At the PBE level, cubic Na2S shows a ρ of 1.829 g/cm³, a mean distance to the closest neighbouring atom of 2.845 Å, a cell length a of 6.569 Å and an average nearest-neighbor distance at the 4-coordinate Na site of 2.845 Å. Experiment gives Na2S (Fm-3m) a density of 1.856 g/cm³ (cubic, 287 K) and a = 6.526 Å (antifluorite).

At the PBE level, Re2MoO9 in P4/mmm shows a ρ of 6.173 g/cm³, a mean distance to the closest neighbouring atom of 1.890 Å, a cell length a of 3.799 Å, a c lattice constant of 11.41 Å and an average nearest-neighbor distance at the 6-coordinate Re site of 1.896 Å.

At the PBE+D3(BJ) level, HfSSe in C2/m shows a ρ of 6.981 g/cm³, a mean distance to the closest neighbouring atom of 2.573 Å, a lattice parameter b of 3.660 Å, a c lattice constant of 6.321 Å, an angle between the a and c axes of the conventional cell of 117.2 degrees and an average nearest-neighbor distance at the 6-coordinate Hf site of 2.601 Å.

According to PBEsol, cubic Hf3N4 in Fd-3m, #227 has a ρ of 10.84 g/cm³, a mean distance to the closest neighbouring atom of 2.099 Å, a cell length a of 8.984 Å and an avg. 1NN shell distance (Hf site) of 2.150 Å. Experiment gives Hf3N4 (cubic (c-Hf3N4), I-43d) a density of 13.06 g/cm³.

According to PBE, rhombohedral FeNi in R-3m, #166 has a ρ of 8.347 g/cm³, a mean distance to the closest neighbouring atom of 2.523 Å, a cell length a of 2.523 Å, a c lattice constant of 12.40 Å and an average nearest-neighbor distance at the 12-coordinate Ni site of 2.526 Å. Experiment gives FeNi (tetrataenite, P4/mmm) a density of 8.28 g/cm³.

According to PBE, tetragonal Fe9Pt2Ni in P4/mmm, #123 has a ρ of 10.44 g/cm³ and a mean distance to the closest neighbouring atom of 2.528 Å.

According to PBE, tetragonal RuCoGeAl in P4mm, #99 has a ρ of 8.364 g/cm³, a mean distance to the closest neighbouring atom of 2.538 Å, a cell length a of 2.985 Å, a c lattice constant of 5.785 Å and an average nearest-neighbor distance at the 14-coordinate Ge site of 2.718 Å.

At the PBEsol level, trigonal AuSbSe2 in P3m1, #156 shows a ρ of 6.950 g/cm³, a mean distance to the closest neighbouring atom of 2.580 Å, a cell length a of 4.635 Å, a c lattice constant of 6.120 Å and an average nearest-neighbor distance at the 4-coordinate Se site of 2.684 Å.

At the r2SCAN level, cubic Mg4HfSiO8 in F-43m, #216 shows a ρ of 4.890 g/cm³, a mean distance to the closest neighbouring atom of 1.868 Å, a cell length a of 8.371 Å and an average nearest-neighbor distance at the 4-coordinate Hf site of 1.935 Å.

According to PBEsol, Sc3AlN4 in P4/mmm has a ρ of 4.271 g/cm³, a mean distance to the closest neighbouring atom of 2.120 Å, a cell length a of 3.116 Å, a c lattice constant of 8.727 Å and an average nearest-neighbor distance at the 6-coordinate Al site of 2.160 Å.

According to LDA, B2 W0.5Mo0.5 has a ρ of 15.30 g/cm³, a mean distance to the closest neighbouring atom of 2.702 Å, a cell length a of 3.120 Å and a shortest distance between tungsten and a neighbouring atom of 2.702 Å.

According to PBEsol, cubic NaLaZr2O6 in Fm-3m, #225 has a ρ of 5.303 g/cm³, a mean distance to the closest neighbouring atom of 2.220 Å, a cell length a of 8.201 Å and a shortest distance between zirconium and a neighbouring atom of 2.050 Å.